Simulation summary

| Crystal | Symmetry | System | Functional | Remark | Result |
|---|---|---|---|---|---|
| MnOs | Pmma | - | r2SCAN+DMFT at 600 K with a fixed double counting | - | visible light transmittance of a 10 nm metal film (DMFT) 8 %; calculated paramagnetic-state gap in the dynamical mean-field theory calculation of optical properties 0.0 eV; DMFT optical spectral weight below 0.5 eV relative to band theory 82 %; DMFT-calculated linear absorption coefficient for 5000 nm light 50.5 per μm; R(5000 nm) from DMFT 94 %; α_sol (flat surface, DMFT) 30.5 % |
| Na₃K₂SiP₃ | Pnma | - | the Bethe-Salpeter equation for an X-ray absorption spectrum (on r2SCAN's bands) | at one of P's 3 sites | X-ray absorption cross section at the first maximum of the phosphorus K edge from the Bethe–Salpeter equation 0.16 Mb |
| ZrSmF₇ | P2₁ | - | r²SCAN | 4f levels left out | calculated energy band gap 6.92 eV |
| Sc₆As₅Te | P6₃/mmc | - | r2SCAN, with independent particles | - | optical constant k of the film at 365 nm 2.04; film n at 365 nm 2.84 |
| MgNa₂Te₂ | Ibam | - | DD-r2SCANH with spin-orbit coupling | - | calculated energy band gap 3.62 eV |
| Ca2Ti3O8 | C2/m | - | r²SCAN | - | lattice thermal conductivity κ_a at room temperature from r2SCAN BTE calculations 2.71 W/m·K; κ_L along b at room temperature (r2SCAN, phonon BTE) 2.95 W/m·K; r2SCAN BTE lattice thermal conductivity along c at room temperature 3.14 W/m·K; cutoff MFP giving half of the total lattice thermal conductivity at room temperature by the BTE with the r2SCAN meta-GGA 12.5 nm; isotropic average of the lattice thermal conductivity tensor at room temperature without isotopic disorder (phonon Boltzmann equation, r2SCAN meta-GGA) 2.91 W/m·K; four-phonon scattering rate of heat-carrying phonons normalized to their total rate at room temperature (Boltzmann equation, r2SCAN functional) 20.4 % |
| SnInSb | P3m1 | - | r2SCAN+rVV10 | - | ratio of the second-largest to the largest principal plasma energy 0.94; flat-surface solar absorptance 21 %; visible light transmittance of a film 200 nm thick 0.00 %; plasmonic figure of merit −ε′/ε″ at 555 nm 1.11; optical reflectance for 555 nm light 78 %; polarization-dependent reflectance difference (555 nm) 1 points |
| chalcopyrite silver gallium disulfide | I-42d | - | strained cells' levels (r2SCAN, without spin-orbit coupling) | - | deformation potential constant E_1 for electrons 6.0 eV |
| Bi₈Te₇ | P-3m1 | - | r2SCAN+rVV10 | - | cell volume per atom 34.9 Å³ per atom |
| Sn₂Zr₆O | P4/mnc | - | r2SCAN, for the best-conducting or the mean polarisation | above a zero of ε1 at 0.44 eV that is too damped to count | energy of the lowest-lying plasmon mode for the most conducting or the mean polarization 16.04 eV |
| TlBe₂Zr₂ | P4/mbm | (001)-oriented surface | r²SCAN | - | γ_surf 2.14 J m-2 |
| alpha-dibismuth tritelluride | - | - | HSE06 | - | net magnetic moment μ 0.00 μB/atom |
| RbSbBrF₃ | P-1 | - | Boltzmann equation in r2SCAN+rVV10 | - | relative coherence contribution to the lattice thermal conductivity at room temperature (BTE, r2SCAN) 27.62 %; ratio of maximum to minimum directional lattice thermal conductivity at room temperature from the Boltzmann transport equation with the r2SCAN functional 1.45; lowest directional κ_L at room temperature (r2SCAN, phonon BTE) 0.56 W/m·K; mean relative phonon linewidth at room temperature (BTE, r2SCAN) 6.37 %; BTE-calculated mean phonon thermal conductivity κ_ph at room temperature using the r²SCAN functional 0.66 W/m·K |
| TiZr₃Ra₄O₁₂ | P4/mmm | (001)-oriented surface | r²SCAN | - | γ_surf 1.00 J m-2 |
| lanthanum monogermanide | Cmcm | - | r²SCAN | - | r2SCAN electron-phonon resistivity at room temperature in the lowest-resistivity direction, including any SOC correction 54.49 μΩ·cm |
| Ta4W | I4/m | (100) surface | GGA-PBEsol | - | γ_surf 2.99 J m-2 |
| β-lead(II) tellurite | - | - | AMSET without the carriers' screening of phonons (r2SCAN's bands fitted to HSE06's, with spin-orbit coupling) | - | AMSET-calculated hole mobility μ_h at 900 K 0.0 cm²/(V s); p-type PF_max (AMSET, 900 K) 2.4 μW/(cm K²); AMSET thermopower at 900 K for 10¹⁹ cm⁻³ hole doping 589 μV K⁻¹; ZT_max (p-type, T = 900 K, κ_ph assumed) 0.21; μ_h (AMSET, 900 K, second-best axis) 1 cm²/(V s); inverse hole lifetime due to polar phonons in the impurity-free crystal at 900 K 1170.3 per ps |
| FeIrO4 | Cmmm | - | r²SCAN | - | largest site-resolved magnetic moment 3.72 μ_B; net magnetization 0.58 T; energy of the lowest non-ferromagnetic order relative to the ferromagnetic state 5 meV per magnetic atom |
| SnZnCu₂Te₂Se₂ | C2 | (31-1)-oriented surface | r²SCAN | - | γ_surf 0.39 J m-2 |
| NiIr3Si2 | P21/m | - | r²SCAN | - | cell volume per atom 12.8 Å³ per atom |
| Ca₄P₂O | I4/mmm | (101)-oriented surface | r2SCAN+rVV10 | - | γ_surf 0.94 J m-2 |
| Hg3Te2Se | Imm2 | - | r²SCAN | - | heat of formation -0.21 eV per atom |
| columbium | - | - | r²SCAN | - | net magnetic moment μ 0.00 μB/atom |
| alpha-zinc pyrovanadate | - | temperature: 300 | Boltzmann equation in the hybrid HSE06 | - | average lattice thermal conductivity at room temperature from the Boltzmann transport equation (HSE06) 2.84 W/m·K; min. principal κ_L (300 K, BTE, HSE06) 2.41 W/m·K; max/min LTC anisotropy at room temperature (DFT-HSE06 + BTE) 1.37; mean relative phonon linewidth at room temperature (BTE, HSE06) 3.77 %; HSE06 BTE fraction of phonon thermal conductivity arising from intermode tunneling at room temperature 19.11 % |